Computed values

When sulvanite-type Cu3TaTe4 (temperature: 300) is calculated with r2SCAN, the lattice thermal conductivity in its best direction at 300 K by the Boltzmann equation in r2SCAN is 4.42 W/(m K), the mean lattice thermal conductivity with one isotope of each element at 300 K by the Boltzmann equation in r2SCAN is 4.47 W/(m K), the share of the heat-carrying phonons' scattering that is by four-phonon collisions at 300 K by the Boltzmann equation in r2SCAN is 8.2 %, the free path beyond which half of the heat is carried at 300 K by the Boltzmann equation in r2SCAN is 70.6 nm, the lattice thermal conductivity along a at 300 K by the Boltzmann equation in r2SCAN is 4.42 W/(m K) and the lattice thermal conductivity along b at 300 K by the Boltzmann equation in r2SCAN is 4.42 W/(m K).